compound & system & functional & remark & result \\
\hline
hydroxylated m-HfO2(001) slab with 7.6 bridge-bonded OH per nm² of surface & Hf atom (in ClHf; bonded to Cl, and to 4 O of the surface) of the adsorbed product of the step O-H* + (O)2HfCl2* → (O)3HfCl* + HCl (earlier: HfCl4 binds at O-H and loses Cl as HCl, then the grafted group loses Cl as HCl to another O-H), coverage 0.95 per nm² & HSE06 ΔSCF on r2SCAN+rVV10 geometries & its lab check passed, but had no case like this; its calibration, in a metal, may not carry over; the product may have lower forms; less sure for a transition metal in a compound & Hf 4f7/2 core ionization energy (relative to the vacuum level of the surface with no adsorbate, calibrated using one experimental peak) 21.04 eV \\
amorphous Ta2O5 with 4.7 OH groups/nm² & Hf atom (bonded to 4 Cl, and to 2 O of the surface) of intact adsorbed HfCl4, coverage 0.79 per nm² & PBEsol ΔSCF on r2SCAN+rVV10 geometries & its lab check passed, but had no case like this; one small patch, and a learned potential made the glass; the surface is metastable, as it has a lower form; its calibration, in a metal, may not carry over; less sure for a transition metal in a compound & Hf 4f7/2 core ionization energy (relative to the vacuum level of the surface with no adsorbate, calibrated using one experimental peak) 21.34 eV \\
hydroxylated monoclinic ZrO2(-111), with 4.5 bridging OH per nm² & Hf atom (bonded to 6 C and 2 Cl, and to 2 O of the surface) of intact adsorbed HfCp2Cl2, coverage 0.75 per nm² & r2SCAN ΔSCF on r2SCAN+rVV10 geometries & its lab check passed, but had no case like this; partly dissociated, with a bond stretched by over 18%; its calibration, in a metal, may not carry over; at best metastable, as a reacted form is lower; a bond of the surface opens; less sure for a transition metal in a compound & Hf 4f7/2 core ionization energy (relative to the vacuum level of the surface with no adsorbate, calibrated using one experimental peak) 21.24 eV \\
β-Si3N4 (0001) facet functionalized with NH2 at 6.0/nm² and NH at 6.0/nm² & Hf atom (in a molecule with no bond to the surface; bonded to 4 N) of intact adsorbed Hf(NEt2)4, coverage 0.67 per nm² & HSE06 ΔSCF on r2SCAN+rVV10 geometries & its lab check passed, but had no case like this; its calibration, in a metal, may not carry over; less sure for a transition metal in a compound & Hf 4f7/2 core ionization energy (relative to the vacuum level of the surface with no adsorbate, calibrated using one experimental peak) 19.47 eV \\
bare r-TiO2(110) (rutile phase) & Hf atom (in C6H18HfN3; bonded to 3 N, and to 3 O of the surface) of reacted Hf(NMe2)4 (split into C6H18HfN3 (on O and Ti) and C2H6N (on Ti)), coverage 0.87 per nm² & r2SCAN ΔSCF on r2SCAN+rVV10 geometries & its lab check passed, but had no case like this; its calibration, in a metal, may not carry over; other products may be lower; less sure for a transition metal in a compound & Hf 4f7/2 core ionization energy (relative to the vacuum level of the surface with no adsorbate, calibrated using one experimental peak) 22.06 eV \\
hydroxylated wurtzite ZnO(10-10) with 3.0 on-top OH, 3.0 μ-OH and 3.0 H2O per square nanometre & Hf atom (in C8H25HfN4; bonded to 4 N, and to O of the surface) of reacted Hf(NMe2)4 (turned into C8H25HfN4 (with H from the slab, on O)), coverage 0.75 per nm² & r2SCAN ΔSCF on r2SCAN+rVV10 geometries & its lab check passed, but had no case like this; its calibration, in a metal, may not carry over; other products may be lower; less sure for a transition metal in a compound & Hf 4f7/2 core ionization energy (relative to the vacuum level of the surface with no adsorbate, calibrated using one experimental peak) 20.12 eV \\
amorphous SiO2 with a surface fluorine density of 4.1 nm⁻² & Hf atom (bonded to 4 N, and to O of the surface) of intact adsorbed Hf(NEt2)4, coverage 0.69 per nm² & r2SCAN ΔSCF on r2SCAN+rVV10 geometries & its lab check passed, but had no case like this; one small patch, and a learned potential made the glass; the surface is metastable, as it has a lower form; its calibration, in a metal, may not carry over; less sure for a transition metal in a compound & Hf 4f7/2 core ionization energy (relative to the vacuum level of the surface with no adsorbate, calibrated using one experimental peak) 21.17 eV \\
bare β-Ga2O3(010) & Hf atom (in C6H18HfN3; bonded to 3 N, and to 2 O of the surface) of the adsorbed product of the step Hf(NMe2)4 → Hf(NMe2)3* + NMe2*, coverage 0.73 per nm² & PBEsol ΔSCF on r2SCAN+rVV10 geometries & its lab check passed, but had no case like this; the surface is metastable, as it has a lower form; its calibration, in a metal, may not carry over; the product may have lower forms; less sure for a transition metal in a compound & Hf 4f7/2 core ionization energy (relative to the vacuum level of the surface with no adsorbate, calibrated using one experimental peak) 21.60 eV \\
adsorbate-free Pt (111) facet & Hf atom (in C6H18HfN3; bonded to 3 N, and to 3 Pt of the surface) of the adsorbed product of the step Hf(NMe2)4 → Hf(NMe2)3* + NMe2*, coverage 0.94 per nm² & RPBE ΔSCF on r2SCAN+rVV10 geometries & its lab check passed, but had no case like this; the program warned about the relaxation's electronic state; its calibration, in a metal, may not carry over; the product may have lower forms; less sure for a transition metal in a compound & Hf 4f7/2 core-level binding energy relative to E_F (calibrated against one experimental peak) 14.92 eV \\
a-Si2N2O terminated by NH2 (1.7 nm⁻²), OH (3.4 nm⁻²) and NH (3.4 nm⁻²) & Hf atom (bonded to 4 O, and to O of the surface) of intact adsorbed Hf(OMe)4, coverage 0.85 per nm² & HSE06 ΔSCF on r2SCAN+rVV10 geometries & its lab check passed, but had no case like this; one small patch, and a learned potential made the glass; the surface is metastable, as it has a lower form; its calibration, in a metal, may not carry over; less sure for a transition metal in a compound & Hf 4f7/2 core ionization energy (relative to the vacuum level of the surface with no adsorbate, calibrated using one experimental peak) 21.27 eV \\